{"formula": "hydroxylated m-ZrO₂(1̄11) with 4.5 × 10¹⁴ bridging OH/cm²", "case": "tricarbonyl(trimethylenemethane)ruthenium adsorbed, lateral cell area: 1.33 nm²", "xc": "r2SCAN+rVV10", "minimum interatomic distance between O of the adsorbed molecule and Zr of the substrate surface [Å]": 2.66, "total Bader charge of the adsorbed molecule [e]": -0.01}